ZrTa2Al4 in #139, (101) surface, 4.2 Å film by hybrid DFT (HSE06) (remark: doubtful: it includes the strain energy of another functional's geometry) → surface energy per unit area 2.0 J/m^2
Mg3Cd2Zn3O8 in #6, Al-on-Zn substitution (site 3 of 3), 1 in 6 by r²SCAN+SOC (remark: doubtful: it includes the strain energy of another functional's geometry) → substitution energy -3.4 eV